DFT results

1. TiCo7 (space group Fm-3m): MACE-MPA-0 (machine-learned potential) isotropic shear modulus μ (Hill approximation) 78.81 GPa, aggregate Young's modulus Y (VRH) 207.1 GPa, elastic modulus C11 237.1 GPa, elastic modulus C12 159.3 GPa, elastic modulus C44 126.0 GPa, Poisson's ratio (Voigt–Reuss–Hill average) 0.314
2. ordered Si0.875Ge0.125 (space group I-42m, No. 121): HSE06 theoretical band gap 1.1 eV
3. K5AuO2Se (space group P4/mmm): r2SCAN (remark: without LO-TO splitting) highest Γ-point phonon frequency 606 1/cm
4. ordered Si0.5Ge0.25Sn0.25 (space group P3m1, No. 156): r2SCAN+SOC volume 24 Å3/atom
5. In3AlAs2P2 (space group Fmm2, No. 42): r2SCAN0 theoretical minimum direct band gap 2.243 eV
6. L12 MnPd3 (space group Pm-3m, No. 221): r2SCAN formation enthalpy -0.4 eV/atom
7. In4AlP3N2 (space group Cm, No. 8): PET-MAD-S 1.6 (machine-learned potential) longitudinal sound velocity v_l (polycrystalline) 5.393 km s⁻¹, aggregate shear-wave velocity V_S 2.906 km s⁻¹, θ_D^el 355.8 K
8. ordered Mg0.5Zn0.5Te (space group P-4m2, No. 115), (001) biaxial strain, ε = -0.75%: r2SCAN ε_zz (z normal to the (001) plane) 0.858 %